First-principles data

BaMg$_{5}$Al$_{2}$ in Immm, no. 71 / DFT-r2SCAN / elastic constant (C11) 63.6 GPa / elastic constant (C12) 19.4 GPa / elastic constant (C13) 25.1 GPa / elastic constant (C22) 84.5 GPa / elastic constant (C23) 12.2 GPa / elastic constant (C33) 74.2 GPa
Ba$_{3}$Ag$_{2}$Sn$_{7}$ in Cmmm, no. 65 / DFT-r2SCAN / plasma frequency 3.18 eV / rms Fermi velocity 5.24 ×10⁵ m/s / resistivity times mean free path 28.0 ×10⁻¹⁶ Ω m² / lowest plasma frequency 2.05 eV / highest plasma frequency 3.82 eV / resistivity times mean free path along best axis 20.4 ×10⁻¹⁶ Ω m²
Cs$_{2}$NiAuO$_{4}$ in Fdd2, no. 43 / DFT-HSE06 / calculated least direct gap 2.49 eV / calculated band gap with spin-orbit coupling 2.41 eV
Ti$_{4}$NbN$_{2}$ in R$\bar{3}$m, no. 166 / DFT-r2SCAN / interband ε2 (0.5 eV) 83 / interband ε2 (0.75 eV) 57 / interband ε2 (1 eV) 33 / interband ε2 (1.25 eV) 25 / interband ε2 (1.5 eV) 22 / interband ε2 (2 eV) 19
YNiSi in P$\bar{6}$m2, no. 187 / DFT-r2SCAN / field gradient Vzz (Y) -3.39 ×10²¹ V/m² / field gradient's asymmetry (Y) 0.00 / field gradient Vzz (Ni) 1.96 ×10²¹ V/m² / field gradient's asymmetry (Ni) 0.00 / quadrupole coupling size (Ni) 7.66 MHz / highest NQR line (Ni) 3.83 MHz
MgNb$_{4}$Ir$_{5}$ in P4/mmm, no. 123 / DFT-r2SCAN / interband ε2 (3 eV) 23 / interband ε2 (5 eV) 13
Y$_{2}$Sc$_{3}$Rh$_{2}$ in C2/m, no. 12 / DFT-r2SCAN / mean Bader charge (Y) 1.21 e / mean Bader charge (Sc) 1.03 e / mean Bader charge (Rh) -2.76 e
ZnMoF$_{6}$ in P$\bar{3}$1c, no. 163 / r²SCAN+U / electrons per atom (filled shells, Zn 3d) 10 / band centre from the valence band top (filled shells, Zn 3d) -4.34 eV / electrons per atom (filled shells, Mo 4d) 3.4 / band centre from the valence band top (filled shells, Mo 4d) -3.74 eV / electrons per atom (filled shells, F 2p) 5.6 / band centre from the valence band top (filled shells, F 2p) -4.32 eV
ScHf3Rh4 in Pmmm / DFT-r2SCAN / reflectance (450 nm) 31 % / reflectance (550 nm) 37 % / reflectance (633 nm) 55 % / reflectance (650 nm) 57 %
LaZnIn$_{2}$ in Cmcm, no. 63 / DFT-r2SCAN / reflectance (450 nm) 60 % / reflectance (550 nm) 59 % / reflectance (633 nm) 60 % / reflectance (650 nm) 60 %
MgSc$_{2}$Se$_{4}$ (magnesium scandium selenide) in I$\bar{4}$2d, no. 122 / DFT-r2SCAN / electron mass (in the ab plane) 1.4 m_e / electron mass (along c) 0.56 m_e
Hf2Zr2Ni2In5 in P2/m / DFT-r2SCAN / states at Fermi level with spin-orbit coupling 0.47 per eV per atom
Ca$_{2}$HfZrO$_{6}$ in P2$_{1}$/c, no. 14 / DFT-r2SCAN / mean Bader basin volume (Ca) 11.8 Å³ / mean Bader basin volume (Hf) 9.8 Å³ / mean Bader basin volume (Zr) 9.9 Å³ / mean Bader basin volume (O) 14.1 Å³
YIrPtGe2 in P4/nmm / DFT-r2SCAN / reflectance (450 nm) 45 % / reflectance (550 nm) 45 % / reflectance (633 nm) 54 % / reflectance (650 nm) 55 %
ZrTe$_{2}$S$_{6}$ in C2/m, no. 12 / r²SCAN+rVV10 / electrons per atom (filled shells, Zr 4d) 2.6 / electrons per atom (filled shells, Te 5s) 2.0 / band centre from the valence band top (filled shells, Te 5s) -11.32 eV / electrons per atom (filled shells, Te 5p) 3.0 / electrons per atom (filled shells, S 3p) 4.5 / band centre from the valence band top (filled shells, S 3p) -2.69 eV
CdI2-type zirconium ditelluride / r²SCAN+rVV10 / absorption of a small sphere in water (400 to 700 nm) 17 μm²/μm³ / absorption of a small sphere in water (700 to 1350 nm) 4.3 μm²/μm³